DFT results

We ran r2SCAN-L on a Pb atom occupying a Cu lattice site in InHg₂CuS₄ (space group Pmn2₁, no. 31) (1-in-4 replacement) and found that its calculated HOMO-LUMO gap is 0.000 eV.
When a B atom occupying a Be lattice site in SnAg₂BeSe₄ (space group I4̄2m, no. 121) (1-in-4 replacement) is calculated with HSE06, the calculated HOMO-LUMO gap is 0.000 eV.
We ran HLE17 on Ge substituting for C (site 3 of 8) in 24R-SiC (space group R3m) (12.5% Ge) and found that its calculated HOMO-LUMO gap is 0.000 eV.
We ran mBJ on an As atom occupying a Te lattice site in ordered AgInS₁.₅Te₀.₅ (space group C2, no. 5) (20% As-doped) and found that its calculated HOMO-LUMO gap is 0.615 eV.
We ran HSE06 on a neutral As vacancy (site 3 of 5) in ordered GaP₀.₃₇₅As₀.₆₂₅ (space group R3m, no. 160) (48 atoms/cell) and found that its calculated HOMO-LUMO gap is 0.000 eV and its calculated maximum gap around the Fermi energy is 0.209 eV.
When a neutral Ga antisite on the As site (site 1 of 2) in Ga₆NP₃As₂ (space group Pm, no. 6) (24 atoms/cell) is calculated with PBEsol, the calculated HOMO-LUMO gap is 0.000 eV.
We ran HISS on Rh substituting for Pt in Fr2PtH2 (space group I4/mmm) (1 in 5) and found that its calculated HOMO-LUMO gap is 1.370 eV, its M_tot per cell is 1 μB and its maximum site-projected spin moment is 0.665 μB.
We ran HISS on a Pt atom occupying an Ag lattice site in chalcopyrite AlAgTe₂ (1-in-8 replacement) and found that its calculated HOMO-LUMO gap is 1.386 eV, its M_tot per cell is 1 μB and its maximum site-projected spin moment is 0.555 μB.
We ran HSE06 on a Ge atom occupying a P lattice site (next to 1 P) in Ba₅P₄ (space group Cmce, no. 64) (1-in-16 replacement) and found that its calculated HOMO-LUMO gap is 0.654 eV, its M_tot per cell is 1 μB and its maximum site-projected spin moment is 0.203 μB.
When a neutral Te interstitial in CuGa4AlTe8 (space group P-42m) (28-atom cell) is calculated with vdW-DF3-opt2, the calculated HOMO-LUMO gap is 0.020 eV.
We ran optPBE-vdW on a Cd atom occupying a Zn lattice site in ZnFrAs (space group P6₃/mmc, no. 194) (1-in-8 replacement) and found that its calculated HOMO-LUMO gap is 0.000 eV.
When As substituting for Se (next to 3 Bi) in Ba2Bi2Se5 (space group P-3m1) (1 in 20) is calculated with DD-RSH-CAM, the calculated HOMO-LUMO gap is 0.539 eV, the M_tot per cell is 1 μB and the maximum site-projected spin moment is 0.429 μB.
When a neutral Li-on-P antisite in LiCoPO4 (space group C2/c) (42-atom cell) is calculated with PBEsol, the calculated HOMO-LUMO gap is 0.000 eV.
We ran HSE06 on a neutral Mg vacancy (site 1 of 2) in Mg2ScVO6 (space group R3) (40-atom cell) and found that its calculated HOMO-LUMO gap is 2.185 eV, its M_tot per cell is 2 μB and its maximum site-projected spin moment is 0.629 μB.
We ran r2SCAN on Zn₃Ti₂Hf (space group P4/mmm, no. 123) and found that its calculated HOMO-LUMO gap is 0.000 eV.
When VSrP₂O₈ (space group C2/m, no. 12) is calculated with HISS, the calculated HOMO-LUMO gap is 4.001 eV and the maximum site-projected spin moment is 0.853 μB.